DFT results

- Sc4Co in I4/m, (101) surface, 5.9 Å film: PBEsol work function 3.42 eV